First-principles data

Within HSE06 on r²SCAN geometries, substitutional Hf on the Si site at the 90° Shockley partial dislocation in Si (elemental silicon) (#227) (Burgers vector 1/6⟨112⟩, line along ⟨110⟩, glide plane (111), core structure: glide set, with the single-period reconstruction, one defect per 15.4 Å of line) (remark: not checked against measurements) is found to have a most stable charge state at the dislocation core with the Fermi level at mid-gap of 0.00 e, a most stable charge state in the bulk with the Fermi level at mid-gap of 0.00 e, a charge transition level ε(0/-1) at the dislocation core, relative to the bulk VBM of 0.75 eV and a charge transition level ε(-1/-2) at the dislocation core, relative to the bulk VBM of 0.85 eV.

diffusion of Nb along the coincidence interface between Rh(111) and Ti-terminated TiN(111) (16:13 coincidence cell, rotation angle 13.9°, TiN strained by -0.4% and -0.4%) was studied in RPBE (remark: the same calculation in r2SCAN missed its lab check; an idealized interface; metastable, as the host can rebuild around the defect), where its ΔE(Nb_Rh–V_Rh) vs. the lowest-energy Nb configuration there equals 1.18 eV.

A Sn_N center in MoN (molybdenum mononitride) (#62) (chemical-potential range limited by precipitation of the pure elements or by vacancies forming spontaneously, without other compounds as competing phases) was studied in optB86b-vdW on r²SCAN geometries (remark: not checked against measurements; the perfect host can distort, which makes this less sure), where its solution energy of Sn under Mo-rich conditions, relative to bulk Sn equals 7.94 eV and its solution energy of Sn under N-rich conditions, relative to bulk Sn equals 9.02 eV.

Within DFT-PBEsol, a single Hf adatom on W(100) (remark: the same calculation in r2SCAN+rVV10 missed its lab check on barriers) is found to have a ΔE_hop, easy direction of 1.378 eV, a hopping barrier in the direction with the second-lowest diffusion barrier of 1.908 eV and an Ea for exchange with a surface atom of 1.895 eV.

Within r²SCAN+rVV10, Br-doped 2H-MoSe2 (P63/mmc) with 2.08% of Se sites substituted (6.7×10²⁰ cm⁻³) (bulk layered, fixed cell of the undoped crystal (r2SCAN+rVV10), periodic neutral dopants, 3m site) (remark: not checked against measurements; the moment in the relaxation may come from a coarse k-mesh) is found to have a supercell magnetic moment per dopant atom of 0.32 Bohr magnetons.

HfI4* dissociation to HfI3* + I* over Si-terminated HfSi(210) (lattice constants b < c < a) was studied in optB88-vdW//rev-vdW-DF2 (remark: this method puts whole depositions too far uphill), where its surface reaction energy ΔE, each adsorbate in its own cell equals 0.04 eV.

Within DFT-PBEsol, an individual Y atom on the (110) surface of Rh is found to have a distance to the closest Rh atom at the energetically most favorable site of 2.72 Å, an adatom height at the lowest-energy site, relative to the outermost atom of the clean surface of 1.51 Å, a Bader charge at the lowest-energy site of 1.43 e and an absolute Hirshfeld spin moment of the adatom at its most stable site of 0.00 Bohr magnetons.

Within optB88-vdW on rev-vdW-DF2 geometries, an ordered monolayer of the carboxylic acid C12H24O3 (R-COOH → RCOO* + H*, R = 11-hydroxyundecyl, H* on a surface anion) on clean GaN(10-10) (2-molecule cell, 4.06 molecules/nm²) (remark: not checked against measurements) is found to have a ΔE_rxn per molecule (vs uncoated surface + gas, negative if favourable) of -4.50 eV.

Within one-shot HSE06 on r²SCAN+rVV10 orbitals and geometries, an isolated slab with 6 metal-atom layers built from bulk ferroelectric Pca21 HfO2 in the (100) orientation (polar axis c, 1×2 cell, bare, doped with 1 La for Hf and 1 F for O per 51 Å² cell, dopants in the middle layers) (remark: not checked against measurements; the k-mesh can miss a band edge) is found to have an ionization potential (IP) at the face with the higher vacuum level of 8.45 eV, an E_vac − E_VBM at the surface with the lower E_vac of 8.33 eV, an electron affinity referenced to the higher of the slab's two vacuum levels of 2.94 eV, an EEA on the low-vacuum-level side of the slab of 2.82 eV and a calculated bandgap energy (counting any surface states) of 5.51 eV.

An O atom (bonded to 3 In; 3.44 Å from the defect) at interstitial H (charge -1; as H on metal; nearest metals Zn at 1.6 Å, Zn at 1.8 Å, Zn at 2.9 Å, In at 2.9 Å and In at 3.1 Å) in amorphous In-Zn-O with In:Zn = 2:1 was studied in DFT-r2SCAN (remark: not checked against measurements; a learned potential made the glass; usually not the lowest form at this charge; without the cell's charged background, about 0.2 eV higher per unit of positive charge; with the core hole its sign may differ), where its initial-state O 1s binding energy relative to the average for oxygen in the defect-free film equals -0.21 eV and its defect-induced initial-state shift in the O 1s binding energy of the same atom equals 0.04 eV.

Within RPBE ΔSCF on r²SCAN+rVV10 geometries, an O atom (bonded to H and Si, and to Ir of the surface) of intact adsorbed SiMe3(OH) on bare Ir(111) slab (coverage 0.98 × 10¹⁴ cm⁻²) (remark: not checked against measurements) is found to have a core-level O 1s binding-energy shift (relative to O bonded to H and Si in gaseous SiMe3(OH), after adding the adsorbate-free surface's work function) of -0.55 eV.

Within TASK on r²SCAN geometries, selenium-doped 4H-SiC (P6_3mc) containing 3.0×10²¹ cm⁻³ of substitutional Se_C (6.25% of that sublattice) (r2SCAN cell dimensions of the dopant-free crystal, periodic neutral dopants, h site 4-fold coordinated by Si, local point group 3m, spin-orbit effects excluded) (remark: not checked against measurements; the structure may be peculiar to so small a cell; another form is close in energy, and other methods may prefer it) is found to have a calculated ⟨E⟩ − Ev of the impurity band in the bandgap of 1.05 eV, a calculated onset of the in-gap impurity band (VBM set to zero) of 0.00 eV, a calculated in-gap impurity band maximum above the valence band edge of 1.64 eV, an electron filling of the in-gap dopant band of 100 %, a fraction of the in-gap impurity band localized on Se of 9 % and a contribution of the atoms neighboring Se to the in-gap impurity band of 36 %.

Within HISS + one-dimensional multiphonon theory with HSE06 coupling, a nearest-neighbor V_Si–S_C pair in 4H-carborundum (#186) (at the h site of C and the k site of Si, spin moment 2 μB in charge state 0 and 1 μB in charge state -1) (remark: the spin is unsure; from an extrapolated curve; other routes probably dominate; such values missed their lab check badly, and real capture can be far faster) is found to have a direct multiphonon hole capture cross-section at 300 K, charge state -1 of 7.6e-23 cm².

Within r²SCAN+rVV10, an MFM capacitor at V = 0 (film: Pca21 Hf0.5Zr0.5O2 (001), both electrodes: TaN (111) with Ta termination) (8 cation planes thick, ordered alloy, rock-salt TaN strained to fit the film, abrupt single-domain model, polarization counted from cubic fluorite, with 1/2 H added for each outermost cation at its top interface, polarized away from the top interface, planes counted from the interface that the polarization points away from) (remark: not checked against measurements) is found to have a LDOS at EF (cation plane 7) of 0.0078 per eV per cation and a LDOS at EF (cation plane 8) of 0.18 per eV per cation.

Within r²SCAN+rVV10, an individual Y atom on the (111) surface of Pt (remark: this method missed its lab check on metal adatoms; the program warned about an electronic state) is found to have an atomic adsorption energy with respect to the isolated atom (negative means binding) of -7.581 eV.

Within r²SCAN with semicore states, an O atom (bonded to 1 In, 1 Ga and 1 Zn at 1.84 to 2.16 Å) in amorphous InGaZnO4 (cooled at 3 K/ps) (defect-free, quenched sample 6) (remark: such values missed their lab check; a learned potential made the glass) is found to have a ¹⁷O quadrupole coupling constant (C_Q) of 5.40 MHz.

one oxygen atom adsorbed on the bare (001) face of β-phase Mo2N was studied in transition-state theory on RPBE with rev-vdW-DF2's prefactor (remark: the same calculation in r2SCAN+rVV10 missed its lab check on barriers), where its hopping rate per path in the easiest direction at 25 °C equals 1.7e+07 s⁻¹, its hopping rate per path in the easiest direction at 100 °C equals 2.3e+08 s⁻¹, its hopping rate per path in the easiest direction at 250 °C equals 4.4e+09 s⁻¹ and its hopping rate per path in the easiest direction at 400 °C equals 2.3e+10 s⁻¹.

Within r²SCAN molecular dynamics, the recoil ejection of AlBr from the surface of initially bare Al(111), then modified (added Br: 3.6 per nm²) (kick along the outward normal to the group AlBr as a whole, which has 6 Al-Al bonds to the surface and whose Al lies 2.35 Å below the highest atom, 0.83 nm² cell at 0 K) (remark: not checked against measurements) is found to have an estimated outward kinetic energy of the ejected AlBr after a recoil of 2.862 eV of 0.04 eV, an estimated outward kinetic energy of the ejected AlBr after a recoil of 3.023 eV of 0.23 eV and an estimated outward kinetic energy of the ejected AlBr after a recoil of 3.752 eV of 0.97 eV.

Within RPBE//r²SCAN+rVV10, the etch reaction SnF4(s) + 4 CH3SH(g) → Sn(SCH3)4(g) + 4 HF(g) of bulk solid SnF4 (I4/mmm) (remark: only r2SCAN+rVV10 has a lab check's verdict) is found to have a total reaction energy per atom removed of -0.01 eV.

Within RPBE//rev-vdW-DF2, the reaction Al(C2H5)(dmap)* → Al(C2H5)* + dmap* on Al/Cu-terminated η2-CuAl(001) (axes b < c < a) (dmap: 1-dimethylamino-2-propoxide) (remark: DFT didn't follow the whole path) is found to have an ETS − EIS, with the adsorbed reactant as initial state of 0.92 eV.

Within PBEsol ΔSCF on HSE06 geometries, an In atom (bonded to 7 O at 2.19 to 2.47 Å; bonded to the added O; 5.4 Å into the amorphous InGa3Zn2O8 from the other interface) at interstitial O (charge -2; 6.5 Å into the amorphous InGa3Zn2O8 from the interface) in a stack of a-Al2O3/a-InGa3Zn2O8 stack (remark: atoms' shifts narrowly missed their lab check; one small model of the interface; includes a wider rearrangement of the stack; atoms move off their sites) is found to have an In 3d core-level shift relative to the same atom in the defect-free structure of -0.42 eV, an initial-state contribution to the In 3d core-level shift relative to the same atom without the defect of -0.41 eV and a final-state contribution to the In 3d core-level shift relative to the same atom without the defect of -0.01 eV.

An O atom (bonded to 3 Ga; 2.27 Å from the defect) at an O vacancy (charge 0; the missing O was bonded to 3 Ga; nearest metals Ga at 1.5 Å, Ga at 1.5 Å, Ga at 2.4 Å, Ga at 2.9 Å and Ga at 3.3 Å) in amorphous Ga-Zn-O with Ga:Zn = 5:1 was studied in DFT-r2SCAN (remark: such values missed their lab check; a learned potential made the glass), where its ¹⁷O quadrupole coupling constant (C_Q) equals 4.39 MHz and its electric field gradient asymmetry parameter equals 0.44.

A nearest-neighbor Si_C–Mg_C pair in cubic diamond (carbon) (charge -1, spin 1/2, about Cs symmetry, nucleus: Si with 4 C at 1.83 to 1.94 Å and 1 Mg at 2.22 Å, part of the defect, 1.94 Å from the atom with the most spin) was studied in DD-PBE0 on HSE06 geometries (remark: the isotropic part lacks core polarization), where its ²⁹Si isotropic hyperfine coupling constant equals -2.14 MHz and its b(²⁹Si) (A∥ = a + 2b) equals -3.34 MHz.

Within PW6B95-D3(BJ)//ωB97X-D3(BJ), the pre-reaction complex of the gas-phase protolysis InCl3 + CH3SH → In(CH3S)Cl2 + HCl (2S+1 = 1) (remark: not checked against measurements) is found to have a ΔH_298 with respect to the isolated reactants of -83.7 kJ/mol.

ligand release Al(N(CH3)2)Cl* → AlCl* + N(CH3)2* on the Al-terminated D023 ZrAl3(110) slab was studied in optB88-vdW//rev-vdW-DF2 (remark: this method puts whole depositions too far uphill), where its surface reaction energy ΔE, each adsorbate in its own cell equals 0.21 eV.

Within HSE06 on r²SCAN+rVV10 geometries, Hf0.5Zr0.5O2 (polar orthorhombic Pca2₁) doped with Sr on 3.12% of the cation sublattice and charge-balanced by vacancies on 1.56% of O sites (biaxially strained (-1%) (111) film, single Zr16Hf15SrO63 SQS, coherent polarization reversal by exchange of the polar and nonpolar spacer layers) is found to have a calculated bandgap energy (at the transition state) of 5.38 eV.

Within DFT-r2SCAN, a Mo_Al center in ordered In0.25Al0.75P (#215) (alloy with ordered site occupancies) is found to have a Bader charge of the Mo atom in charge state +2 of 1.15 e and a Bader charge of the Mo atom in charge state +1 of 1.10 e.

Within r²SCAN on HSE06 geometries, a nearest-neighbor Ta_Zr–Sc_Zr pair in m-zirconium(IV) oxide (charge +1, spin 1/2, about C1 symmetry, nucleus: Zr with 7 O at 2.06 to 2.23 Å, 2.2 Å from the atom with the most spin) (remark: the isotropic part lacks core polarization; in a test radical the isotropic part was over 25% off the all-electron value) is found to have a Zr-91 spin-dipolar hyperfine constant A_dip (A∥ = A_iso + 2A_dip) of 0.50 MHz.

A F_O center in ZrSiO4 (zirconium(IV) silicate) (#141) (charge 0, spin 1/2, about Cs symmetry, nucleus: O with 1 Si at 1.62 Å and 2 Zr at 2.12 to 2.19 Å, 2.12 Å from the atom with the most spin) was studied in DD-PBE0 on HSE06 geometries (remark: this charge is never the stable one), where its a_iso(¹⁷O) equals 4.53 MHz, its anisotropic ¹⁷O hyperfine coupling constant b (A∥ = a + 2b) equals -1.69 MHz, its eQV_zz/h at the ¹⁷O nucleus equals -2.44 MHz and its net spin within the atom's Voronoi cell equals 0.035 electrons.

Within rev-vdW-DF2, an ordered monolayer of the thiol C12H23F3S (R-SH → RS* + H*, R = 12,12,12-trifluorododecyl, H* on a surface anion) on clean rutile SnO2 (110) surface (2-molecule cell, 4.66 molecules/nm²) (remark: not checked against measurements; sensitive to the slab's thickness) is found to have a ΔE_rxn per molecule (vs uncoated surface + gas, negative if favourable) of -2.09 eV and a reaction energy per unit area relative to the uncoated surface and gas-phase molecules (negative = favorable) of -9.8 eV/nm².

Within PBEsol on r²SCAN+rVV10 geometries, the 6-cation-layer rutile (P42/mnm) TiO2(110) slab in vacuum (2×1 cell, bare, doped with 1 N for O and 1 F for O per 38 Å² cell, dopants in the outermost cation layer) (remark: the same calculation in r2SCAN+rVV10 missed its lab check) is found to have a segregation energy E_seg relative to the slab center (negative = favorable) of -0.399 eV per N.

Within PBEsol on HSE06 geometries, a Ni_Al center in w-aluminium nitride (charge state +1, S = 1, approximately C_3v symmetry) (remark: may be spin-contaminated) is found to have a N↑ − N↓ summed over all Al atoms of 0.09 electrons, a N↑ − N↓ summed over all N atoms of 0.76 electrons and a N↑ − N↓ summed over all Ni atoms of 1.15 electrons.